Calculations on the reaction WBr5* → WBr4* + Br* on Si-terminated tetragonal WSi2(112) precovered with 14.5 Si per nm² (1.24 nm² cell) with rev-vdW-DF2 (remark: the layer rearranges into a lower form than its reference; the search may have missed a lower arrangement of the layer) yield a W-Br distance in the transition state (breaking bond) of 3.86 Å, a magnitude of the transition state's imaginary frequency (rigid slab) of 16 cm-1, a net Bader charge on the adsorbate in the transition state of -1.25 e and a zero-point correction to the forward barrier of -0.01 eV.